First-principles data

At the hybrid DFT (HSE06) level, the (11-20) surface of Si2GeSn in R3m (10.3 Å film, hydrogen-capped) shows a calculated band-gap energy of 1.64 eV.
At the rev-vdW-DF2 level, a sheet of CdFeCl4 in C2/m (1 layer) shows a calculated band-gap energy of 0.00 eV.
At the PBEsol+D3 level, InGa2Sb3 in I-4m2 shows a calculated band-gap energy of 0.00 eV.
At the DFT-PBE level, the (10-10) surface plane of TlBiTe2 (thallium bismuth ditelluride) in R-3m (film 6.6 angstroms in thickness) shows an electron affinity χ of 4.27 eV.
According to HSE06@PBE, AlGaInP3 (010) in Imm2 (film 5.9 angstroms in thickness) has a calculated Eg (direct) of 1.464 eV.
According to HSEsol, a neutral Li-on-Ga antisite in LiGaS2 in P3m1 (36-atom cell) has a calculated widest DOS gap near the Fermi level EF of 1.423 eV, a calculated HOMO-LUMO gap of 0.554 eV and a maximum atom-resolved spin moment of 0.542 μ_B. In experiments on undoped LiGaS2 (Pna21), the band gap is 4.15 eV.
According to r2SCAN+rVV10, a sheet of SnSSe in C2/m (2 layers) has an electron affinity χ of 5.29 eV.
According to DFT-PBEsol, marcasite-type nickel diantimonide (010) (film 9.4 angstroms in thickness) has a specific surface energy of 0.95 J/m2.